According to HSE06, the Zr_Si defect near the orthorhombic Hf0.5Zr0.5O2(100)/amorphous SiO2 interface (1.5 Å deep in the a-SiO2 layer measured from interface 1, bonded to 4 O) (remark: one site in one model; shallow levels aren't counted) has a stable charge with the Fermi level at the VBM of orthorhombic Hf0.5Zr0.5O2 of 0.00 e and a stable charge with the Fermi level at the CBM of orthorhombic Hf0.5Zr0.5O2 of -1 e.